First-principles data

## ScMo$_{2}$O$_{6}$ (P2$_{1}$/c)
DFT-HSE06 results
calculated band gap: 0.0 eV

## skutterudite Ru4CeP12
DFT-r2SCAN results
cell volume per atom: 15 Å3/atom

## MgV$_{2}$O$_{5}$ (Cmcm)
r2SCAN+DMFT at 600 K results
relative contribution of one type of magnetic ion to the states at the poorer band edge (DMFT): 84 %

## Hf$_{2}$Bi(001) (I4/mmm)
r2SCAN+D4 results
surface energy γ: 0.8 J m-2

## Cu2HgSnTe3Se (No. 8), (100) face
DFT-r2SCAN results
surface energy γ: 0.3 J m-2

## lithium sulfide (P6$_{3}$/mmc)
DFT-r2SCAN results
shear modulus G: 19 GPa
E: 49 GPa

## Ca$_{3}$FeRhO$_{6}$(12$\bar{3}$2) (R$\bar{3}$c)
DFT-r2SCAN results
surface energy γ: 1.3 J m-2

## LaZn$_{3}$As$_{3}$ (Pnma)
r2SCAN+rVV10 results
heat of formation: -0.7 eV per atom